Na2CdSiS3Te (Cm) by r2SCAN → average electron effective mass 0.25 m_e
Sr2Ca4TeSe5 (C2, monoclinic) by PBEsol (remark: doubtful) → average electron effective mass 0.37 m_e
KLiPdO2 (C2/m, monoclinic) by PBEsol → average electron effective mass 1.41 m_e
HfAuAl (F-43m, cubic) by rSCAN → average electron effective mass 0.38 m_e
Cs3SO4H (P-43m, cubic) by vdW-DF2 → average electron effective mass 0.44 m_e
TlTeO3F (P21/m, monoclinic) by r2SCAN → average electron effective mass 0.65 m_e
SrCaSe4 (P2/c, monoclinic) by r2SCAN+D4 → average electron effective mass 0.52 m_e
B4Se4ClF3 (Amm2, orthorhombic) by MGGAC → average electron effective mass 0.74 m_e
Mg2HfS3O (Cm) by TM (remark: doubtful) → average electron effective mass 0.59 m_e
In3GaSe2S2 (Cm) by optB88-vdW → average electron effective mass 0.26 m_e
Ga2InAsS3 (Cm, monoclinic) by r2SCAN → average electron effective mass 0.16 m_e
RbAsCl3F (P1, triclinic) by PBEsol (remark: doubtful) → average electron effective mass 2.07 m_e
Sn4PN7 (R3, rhombohedral) by HLE17 (remark: doubtful) → average electron effective mass 0.56 m_e
LiTaOsGe (F-43m, cubic) by MS2 → average electron effective mass 0.36 m_e
Rb2Sn2PSb (P3m1, trigonal) by optB86b-vdW → average electron effective mass 0.28 m_e
W2MoS5Te (P3m1, trigonal) by N12 (remark: doubtful: the gap is so narrow that the bands may be inverted) → average electron effective mass 0.46 m_e
Al2PNbO8 (Cmmm) by TASK → average electron effective mass 1.21 m_e
Pb2Ti3O8 (C2/m, monoclinic) by MN15-L → average electron effective mass 1.50 m_e
Al2Ga2As3Sb (Amm2, orthorhombic) by OFR2 → average electron effective mass 0.10 m_e
Pb2ZnS3 (Immm) by HSE06 → average electron effective mass 0.25 m_e
Mg3Zn3S2Te4 (P3m1, trigonal) by r2SCAN → average electron effective mass 0.26 m_e
PbH2CdO2Cl2 (P3m1, trigonal) by TPSS → average electron effective mass 0.36 m_e
BaPbTe2 (R3m, rhombohedral) by LDA → average electron effective mass 0.21 m_e
CsRbSe2 (Pmc21, orthorhombic) by optB88-vdW → average electron effective mass 1.23 m_e
Zn2HfSiO6 (R3) by r2SCAN+D3(BJ)-ATM → average electron effective mass 0.38 m_e
InGa2Sb3 (Imm2, orthorhombic) by TASK → average electron effective mass 0.03 m_e
AlInSe4 (C2/m) by r2SCAN+rVV10 → average electron effective mass 0.72 m_e
HgTlBiSnBr4 (Cm) by SG4 (remark: doubtful: it relaxed to a cell whose proportions differ from the given one's by over 8%) → average electron effective mass 0.23 m_e
Cs3SO4F (P-43m, cubic) by r2SCAN → average electron effective mass 0.47 m_e
Ga2AlAsSb2 (Imm2, orthorhombic) by PBEsol → average electron effective mass 0.04 m_e
PtGeS (P213, cubic) by r2SCAN → average electron effective mass 1.59 m_e
Ba2CdO3 (Immm, orthorhombic) by mTASK → average electron effective mass 0.47 m_e